Computed values

The (11-20) facet of Ga2AlP2As (space group P3m1) (7.8 Å slab) was studied in RPBE (remark: doubtful: it includes the strain energy of another functional's geometry), where its surface energy equals 0.62 J/m2. Within optB88-vdW, the (11-20) facet of GaAlB2N4 (space group P3m1) (5.8 Å slab) is found to have an electron affinity of 3.37 eV. Within optB88-vdW, the (100) surface of FeB-type HfSi (space group Pnma) (6.9 Å film) is found to have a surface energy of 2.58 J/m2. Within r2SCAN, a 2D sheet of SnBiSbS4 is found to have a lattice constant a of 3.998 Å and a height between the outermost atoms of 9.933 Å.